DFT results

At the PBEsol level, the (100) surface of Re2Ni4GaAl in C2/m (10.6 Å film) shows a vacuum work function of 4.9 eV.